Computed values

[PBEsol on HSE06 geometries] diamond cubic Si in Fd-3m, Cd on Si's site, charge -1, spin 1/2, about Cs symmetry, nucleus: Cd with 4 Si at 2.48 to 2.61 Å, part of the defect, 2.61 Å from the atom with the most spin (remark: sensitive to the k-mesh; the isotropic part lacks core polarization): isotropic hyperfine parameter a(¹¹¹Cd) = 32.0 MHz, ¹¹¹Cd dipolar hyperfine constant A_dip (A∥ = A_iso + 2A_dip) = -55.8 MHz